1. RbPd₂Sb₂ in No. 12: DFT (r2SCAN) ΔHf -0.54 eV per atom